{"compound": "FrLiHgS2", "space_group": "I-4m2", "system": "on the lattice of FrLiHgSe2", "method": "hybrid DFT (HSE06)", "theoretical bandgap [eV]": 1.85}
{"compound": "Nb2Au", "space_group": "C2/m", "method": "hybrid DFT (HSE06)", "formation energy [eV per atom]": -0.06}